DFT results

1. face-centered cubic Sn, spin-unpolarized: r2SCAN formation enthalpy 0.25 eV per atom; vs measured: Sn (grey, Fd-3m): formation enthalpy = -2.1 kJ/mol (relative to white Sn)
2. Al1 H1 Yb1 Zn1 (P4/nmm): PBE formation enthalpy -0.39 eV per atom
3. Sc2ZrO5 (P-1): r2SCAN formation enthalpy -3.78 eV per atom
4. Ge1 H1 (P63/mmc): vdW-DF3-opt2 formation enthalpy 0.13 eV per atom